Within LAK on r2SCAN geometries, a Ga atom (bonded to 4 O; 3.97 Å from the defect) at interstitial H (charge +1; as a hydroxyl; nearest metals Zn at 2.5 Å, Ga at 2.5 Å, In at 2.6 Å, Zn at 2.6 Å and In at 2.9 Å) in InGaZnO4 in the amorphous phase (remark: such values missed their lab check; a learned potential made the glass; includes a lasting rearrangement of the glass) is found to have a quadrupole coupling C_Q of ⁷¹Ga of -18.6 MHz.